DFT results

initially bare wurtzite ZnO(10-10), then modified (O replaced by 2 F: 6.0 per nm²), recoil ejection of ZnF from the surface, kick along the outward normal to the group ZnF as a whole with ligands that it shared with its neighbours, which has 1 Zn-O, 2 Zn-F and 1 F-Zn bonds to the surface and whose Zn lies 0.75 Å below the highest atom, 1.34 nm² cell at 0 K, one trajectory after a recoil of 12.09 eV, the departing fragment being the kicked atoms with any ligands that hung on them, less any that have broken away by r2SCAN molecular dynamics (remark: may be off, as the trajectory didn't conserve energy well) -> kinetic energy of the departing fragment along the surface normal at t = 95.9 fs 2.02 eV, kinetic energy of the departing fragment along the surface normal at t = 121.77 fs 1.25 eV, kinetic energy of the departing fragment along the surface normal at t = 156.18 fs 0.85 eV
H/Si0.5Ge0.5(100)-(2×1) (1 H per dimer atom) + HF (4.9 nm⁻²), recoil ejection of SiF3 from the surface, kick along the outward normal to the group SiF3 as a whole, which has 1 Si-Ge bond to the surface and whose Si lies 1.44 Å below the highest atom, 1.22 nm² cell at 0 K, one trajectory after a recoil of 4.797 eV, the departing fragment being the kicked atoms with any ligands that hung on them, less any that have broken away by r2SCAN molecular dynamics (remark: may be off, as the trajectory didn't conserve energy well) -> kinetic energy of the departing fragment along the surface normal at t = 16.3 fs 4.58 eV, kinetic energy of the departing fragment along the surface normal at t = 31.3 fs 4.06 eV, kinetic energy of the departing fragment along the surface normal at t = 49.3 fs 3.29 eV, kinetic energy of the departing fragment along the surface normal at t = 68.8 fs 2.44 eV, kinetic energy of the departing fragment along the surface normal at t = 92.8 fs 1.55 eV, kinetic energy of the departing fragment along the surface normal at t = 124.3 fs 0.69 eV
Cl-modified Si(100) (8.5 Cl atoms/nm² added to the clean p(2×2) buckled-dimer surface), recoil ejection of Cl from the surface, kick along the outward normal to the Cl atom, which has 1 Cl-Si bond to the surface and is outermost, 1.18 nm² cell at 0 K, one trajectory after a recoil of 4.509 eV, the departing fragment being the kicked atoms with any ligands that hung on them, less any that have broken away by r2SCAN molecular dynamics (remark: may be off, as the trajectory didn't conserve energy well) -> kinetic energy of the departing fragment along the surface normal at t = 10.49 fs 3.80 eV, kinetic energy of the departing fragment along the surface normal at t = 23.27 fs 2.48 eV, kinetic energy of the departing fragment along the surface normal at t = 39.39 fs 1.16 eV, kinetic energy of the departing fragment along the surface normal at t = 105.2 fs 0.32 eV, kinetic energy of the departing fragment along the surface normal at t = 176.65 fs 0.53 eV, kinetic energy of the departing fragment along the surface normal at t = 243.97 fs 0.13 eV
initially bare Cu(100), then modified (added Cl: 7.9 per nm²), recoil ejection of Cu from the surface, kick along the outward normal to the Cu atom, which has 8 Cu-Cu and 2 Cu-Cl bonds to the surface and lies 1.66 Å below the highest atom, 1.01 nm² cell at 0 K, one trajectory after a recoil of 6.237 eV, the departing fragment being the kicked atoms with any ligands that hung on them, less any that have broken away by r2SCAN molecular dynamics -> kinetic energy of the departing fragment along the surface normal at t = 107.72 fs 1.61 eV, kinetic energy of the departing fragment along the surface normal at t = 136.91 fs 0.87 eV, kinetic energy of the departing fragment along the surface normal at t = 163.32 fs 1.60 eV, kinetic energy of the departing fragment along the surface normal at t = 189.18 fs 0.76 eV